Simulation summary

Q: What does r2SCAN+rVV10 give for AgBiRuO4 (P-1)?
A: The computed least direct gap is 0.35 eV.

Task: estimate the r2SCANh result for ordered Mg0.5Zn0.5S (Pmc21).
Answer: computed least direct gap 3.94 eV, density 3.02 g/cm³ and energy above competing phases 25 meV/atom

Task: estimate the DFT-HSE06 result for Sr2Bi3RuO12 (P-1).
Answer: computed least direct gap 1.29 eV

Q: What does DFT-HSE06 give for Ca2Si (Pbcm)?
A: The computed least direct gap is 0.87 eV.
As measured, Ca2Si (Pnma) has a band gap of 0.9 eV (298 K, from conductivity slope or optical absorption edge, not stated which).

Q: What does r2SCAN+U+rVV10 give for NiNb2F12 (R-3)?
A: The computed least direct gap is 4.79 eV.

Task: estimate the r2SCAN+rVV10 result for CrTeI (P3m1).
Answer: computed least direct gap 1.21 eV

Task: estimate the DFT-r2SCAN result for CuSc3O5 (Pm).
Answer: computed least direct gap 2.28 eV

Task: estimate the DFT-HSE06 result for NaNiO2 (P3121).
Answer: computed least direct gap 2.95 eV, density 3.69 g/cm³ and energy above competing phases 153 meV/atom
Experiment gives NaNiO2 (monoclinic low-temperature form, C2/m) a density of 4.72 g/cm³.

Q: What does DFT-r2SCAN give for BaMoS3 (P-6)?
A: The computed least direct gap is 0.67 eV.

Q: What does DFT-HSE06 give for C5H4O3N2S2 (P-1)?
A: The computed least direct gap is 3.27 eV.

Q: What does DFT-r2SCAN give for Ca2Pd2O5 (P21/m)?
A: The computed least direct gap is 0.56 eV.

Q: What does DFT-HSE06 give for SiBAsO6 (P1)?
A: The computed least direct gap is 6.26 eV.

Q: What does r2SCAN+U give for Na5Co4O9 (C2/m)?
A: The computed least direct gap is 1.19 eV.

Task: estimate the DFT-HSE06 result for GeSe2S (P-1).
Answer: computed least direct gap 2.42 eV

Task: estimate the DFT-HSE06 result for V5Si4O13F2 (P1).
Answer: computed least direct gap 1.32 eV

Task: estimate the DFT-HSE06 result for Nd2MnTiO6 (P21/c) (remark: 4f levels left out).
Answer: computed least direct gap 3.02 eV

Task: estimate the r2SCAN+U+rVV10 result for BiTiSiO5 (Pna21) (no spin).
Answer: computed least direct gap 2.03 eV

Task: estimate the DFT-HSE06 result for ordered Mg0.5Zn0.5MoN2 (R3m).
Answer: computed least direct gap 1.61 eV

Q: What does DFT-HSE06 give for LiYZn2S4 (P-3m1)?
A: The computed least direct gap is 3.48 eV.

Task: estimate the DFT-HSE06 result for ZnMo2O7 (R-3).
Answer: computed least direct gap 5.11 eV

Q: What does DFT-HSE06 give for GaAlS3 (Cc)?
A: The computed least direct gap is 3.43 eV.

Task: estimate the DFT-HSE06 result for As2Se3 (C2/m).
Answer: computed least direct gap 1.18 eV
Experimentally, As2Se3 (phase not stated) has a smallest direct gap of 2.0 eV (single crystal, 300 K, optical absorption).

Task: estimate the DFT-HSE06 result for MgScAlSiN4 (Pc).
Answer: computed least direct gap 4.83 eV

Q: What does DFT-HSE06 give for Rb4SeS3 (Cmmm)?
A: The computed least direct gap is 2.47 eV and the computed band gap with spin-orbit coupling is 2.36 eV.